Simulation summary

Compound	Symmetry	System	Method	Result
Cs₂SI₂Br₄	I4/mmm, tetragonal	-	DD-r2SCANH	calculated lowest direct band-gap energy E_dir 2.824 eV
rocksalt CaO	-	-	HLE17	hole effective mass (harmonic mean over directions) 1.035 m0
BaFBr	P4/nmm, tetragonal	in the BaFCl lattice	TPSS	electron band mass 0.47 m0
Co2NiAl	Fm-3m	-	DFT-PBEsol	lattice parameter a 5.584 angstrom; theoretical density 7.765 g/cm^3; mean nearest-neighbour distance 2.418 angstrom; d_min(Co–first shell) 2.418 angstrom; distance from Co to its farthest first-shell neighbor 2.418 angstrom